Computed values

DFT-r2SCAN gives the H–vacancy complex (H_i–v_Si) in diamond cubic silicon (charge +1, C3v symmetry) a defect bond length d_H-Si from a single-k-point calculation in the 64-site supercell of 1.487 Å and a total magnetic moment (spin contribution) of 0 Bohr magnetons.